Formula & Symmetry & Functional & Theoretical band gap [eV] \\
\hline
MgCd$_3$Se$_4$ & P$\bar{4}$3m & LDA & 0.90 \\
InGa$_2$AlP$_2$As$_2$ & Cm & DSH & 1.88 \\